{"compound": "hydrogen interstitial in low-density a-InGaZnO4 with a density of 4.75 g cm⁻³", "system": "structure 1, 168 atoms per cell", "method": "r²SCAN", "remark": "a learned potential made the glass; the activation energy is too high, to judge by measurements", "long-range migration barrier from the deepest site (charge +1) [eV]": 1.15}